BaRuAs (P4/nmm), on the lattice of BaRuP / mBEEF / density of electronic states g(E) within roughly 0.2 eV on either side of the Fermi level 0.637 states/eV per atom
AlGa2InN2As2 (Pm), at a pressure of 2 GPa / r2SCAN+SOC / density of electronic states g(E) within roughly 0.2 eV on either side of the Fermi level 0.117 states/eV per atom
rhombohedral Bi, -0.8% isotropic strain within the (11-20) plane / HSE12 / density of electronic states g(E) within roughly 0.2 eV on either side of the Fermi level 0.037 states/eV per atom
Si2CGe (P6_3mc), -0.75% isotropic strain within the (0001) plane / r2SCAN+D3(BJ) / density of electronic states g(E) within roughly 0.2 eV on either side of the Fermi level 0.160 states/eV per atom / total energy per atom referenced to zero strain 1.227 meV/atom / mean in-plane stress σ∥ (positive = tensile) -1.741 GPa
RhWTa2 (Fm-3m) / DFT-PBEsol / density of electronic states g(E) within roughly 0.2 eV on either side of the Fermi level 0.906 states/eV per atom / Fermi velocity averaged over the Fermi surface 3.670 10⁵ m/s / isotropic shear modulus μ (Hill approximation) 102.7 GPa / aggregate Young's modulus Y (VRH) 272.3 GPa / elastic stiffness c11 386.2 GPa / elastic stiffness c12 197.5 GPa
Al2PtIr (Cmme) / HSE12+SOC / density of electronic states g(E) within roughly 0.2 eV on either side of the Fermi level 0.320 states/eV per atom
Sc3As2S (P-3m1) / DFT-PBEsol / density of electronic states g(E) within roughly 0.2 eV on either side of the Fermi level 0.297 states/eV per atom / isotropic shear modulus μ (Hill approximation) 63.55 GPa / aggregate Young's modulus Y (VRH) 156.2 GPa / elastic stiffness c11 175.1 GPa / elastic stiffness c12 48.22 GPa / elastic stiffness c13 64.80 GPa
Zn2V3TaC2 (P3m1) / DFT-PBEsol / density of electronic states g(E) within roughly 0.2 eV on either side of the Fermi level 0.516 states/eV per atom
V2NbC2 (R-3m) / DFT-r2SCAN / density of electronic states g(E) within roughly 0.2 eV on either side of the Fermi level 0.494 states/eV per atom / direction-averaged Drude plasma frequency 4.770 eV / Drude plasma frequency for light polarized in the basal plane 4.710 eV / ωp ∥ c 4.887 eV / (ρλ)_avg over directions 10.27 10⁻¹⁶ Ω m² / ab-plane ρ × λ 10.45 10⁻¹⁶ Ω m²
VBa2O4 (I4/mmm) / r2SCAN+rVV10 / density of electronic states g(E) within roughly 0.2 eV on either side of the Fermi level 0.225 states/eV per atom / spin polarization ratio near the Fermi energy 100 % / largest atomic spin magnetic moment 0.845 Bohr magnetons
Al3PdIr2Zr3 (P-62m) / DFT-HSE06 / density of electronic states g(E) within roughly 0.2 eV on either side of the Fermi level 0.375 states/eV per atom
V2Ti (I4/mmm) / r2SCAN+SOC / density of electronic states g(E) within roughly 0.2 eV on either side of the Fermi level 1.410 states/eV per atom / Fermi velocity averaged over the Fermi surface 2.877 10⁵ m/s / direction-averaged Drude plasma frequency 5.073 eV / Drude plasma frequency for light polarized in the basal plane 5.458 eV / ωp ∥ c 4.197 eV / (ρλ)_avg over directions 6.435 10⁻¹⁶ Ω m²
cubic perovskite FeSrO3 (Pm-3m) / rSCAN / density of electronic states g(E) within roughly 0.2 eV on either side of the Fermi level 0.171 states/eV per atom / spin polarization ratio near the Fermi energy 11.67 % / largest atomic spin magnetic moment 3.324 Bohr magnetons; vs experiment: ordered moment 2.7 μB (cubic perovskite, for Fe, spiral order, near-stoichiometric oxygen)
MgCa3 (Pm-3m) / DFT-HSE06 / density of electronic states g(E) within roughly 0.2 eV on either side of the Fermi level 0.892 states/eV per atom / Fermi velocity averaged over the Fermi surface 4.593 10⁵ m/s
NiPd2CoFe2 (P4mm) / MS1 / density of electronic states g(E) within roughly 0.2 eV on either side of the Fermi level 0.748 states/eV per atom / spin polarization ratio near the Fermi energy -56.30 % / largest atomic spin magnetic moment 3.115 Bohr magnetons
rock salt SnAs, at a pressure of 1 GPa / DFT (LDA) / density of electronic states g(E) within roughly 0.2 eV on either side of the Fermi level 0.302 states/eV per atom / Fermi velocity averaged over the Fermi surface 15.45 10⁵ m/s